Calculated properties

With evGW0@r²SCAN, we obtain for GaVO4 in C2/m a calculated bandgap of 4.5 eV.
With PBEsol+DMFT, we obtain for Sc3Ni2Ga in P4/mmm a calculated bandgap of 0.0 eV.
Calculations on BSe in R-3m (+1% (0001) biaxial strain) with r²SCAN+rVV10 yield a calculated bandgap of 1.9 eV.
Calculations on LuCN2F in Cmcm (cell parameters taken from LaCN2F) with DFT-r2SCAN yield a calculated bandgap of 3.7 eV.
With RS-DDH, we obtain for GaAl2P3 in Imm2 (+1% biaxial strain in the (001) plane) a calculated bandgap of 2.1 eV.
Calculations on H2InCl5 in P1 with HSE06+D3(BJ) yield a calculated bandgap of 4.9 eV.
Calculations on HfGe2 in Cmcm (-4.5% (010) biaxial strain) with optB88-vdW yield a calculated bandgap of 0.0 eV. Experiment gives unstrained HfGe2 (Cmcm) a band gap of 0 eV (a metal, no gap).
With optB88-vdW, we obtain for RbNa2CuO2 in I4/mmm a calculated bandgap of 1.7 eV.